Computed values

We ran HSE06 on ordered Mg₀.₂Cd₀.₈Se₀.₆Te₀.₄ [R3m] and found that its CBM effective mass is 0.13 m_0.

We ran r2SCAN on AlIn2BNP3 [Cm] and found that its average volume per atom is 17.9 Å^3/atom.

When TaPd₂Cu [I4/mmm] is calculated with WC, the density of states within about 0.2 eV of the Fermi energy is 0.520 states/eV per atom and the average Fermi velocity is 2.740 10⁵ m/s.

When hexagonal Ni₃Sn (-0.8% biaxial strain in the (10-10) plane) is calculated with HSE06, the lowest ω_opt(Γ) (< 0 if imaginary) is 100.8 cm^-1.

We ran HSE06 on ZrAg5 [P-62m] and found that its density of states within about 0.2 eV of the Fermi energy is 0.543 states/eV per atom.

When MgNi3S4 [P-43m] (on the lattice of MnNi3S4) is calculated with r2SCAN, the density of states within about 0.2 eV of the Fermi energy is 0.768 states/eV per atom.

We ran HISS on Na2HgSiSe4 [I-42m] and found that its calculated smallest valence-to-conduction band gap at the same k-point is 2.533 eV.

We ran r2SCAN on V₂WSi₆ [C222] and found that its lowest ω_opt(Γ) (< 0 if imaginary) is 162.4 cm^-1.

When La3AuN3 [P4/mmm] is calculated with r2SCAN, the average volume per atom is 18.5 Å^3/atom.

When ordered In₀.₇₅Ga₀.₂₅P [P4̄m2] is calculated with HSE06, the average volume per atom is 24.3 Å^3/atom.

When LaYCu2O4 [P-3m1] is calculated with r2SCAN, the heat of formation is -2.56 eV per atom.

When Fe3PdN [Pm-3m] is calculated with rVV10, the average volume per atom is 11.7 Å^3/atom.

We ran PBEsol on Zr₇Mo [P4/mmm] (remark: without LO-TO splitting) and found that its highest optical phonon frequency at Γ is 195 cm^-1.

We ran HSE06 on In₄Bi [P3̄m1] (+0.8% uniaxial strain along [1-100]) and found that its density of states within about 0.2 eV of the Fermi energy is 0.377 states/eV per atom, its total energy per atom referenced to zero strain is 0.156 meV atom⁻¹ and its uniaxial stress (tension positive) is 0.294 GPa.

When CuGeF₆ [P1̄] (-1% biaxial strain in the (001) plane) is calculated with r2SCAN, the magnetic moment is 0.12 μB per atom.

When ZrMoSe3Te [P3m1] (-0.5% biaxial strain in the (0001) plane) is calculated with HSE06, the density of states within about 0.2 eV of the Fermi energy is 0.274 states/eV per atom.